Calculated properties

[HSE06] L12 FePt3, -0.8% biaxial strain parallel to (001) (remark: not the ground state): frequency of the lowest Γ-point optical mode (negative values denote imaginary frequencies) = 112.5 1/cm
[r2SCAN] Sn2Ge2Te5Se3 (No. 1) (remark: doubtful: it relaxed to a cell whose proportions differ from the given one's by over 8%): V/N = 34.5 Å3/atom